Calculated properties

With DFT-r2SCAN, we obtain for NaCa2Bi3 (P-62m) a main component Vzz of the bismuth EFG tensor of 90.47 10²¹ V/m², an EFG asymmetry parameter η at Bi of 0.28 and a ν_NQR of the highest-frequency ²⁰⁹Bi line of 152.9 MHz.